Calculated properties

1. MgCd2Sn2Se5 (R-3m): LDA (remark: doubtful: it includes the strain energy of another functional's geometry) E_form -0.58 eV per atom